ordered GaTe$_{0.5}$Se$_{0.5}$ in #160 was studied in rev-vdW-DF2, where its shear modulus (Hill average) equals 16.04 GPa, its Young's modulus (Hill average) equals 40.24 GPa, its elastic constant C11 equals 77.31 GPa, its elastic constant C12 equals 18.98 GPa and its elastic constant C13 equals 11.93 GPa.